Br3Cl3Cs2Ti (space group R3m), at 4.5 GPa; DFT-PBEsol; mean atomic volume 25.9 Å3/atom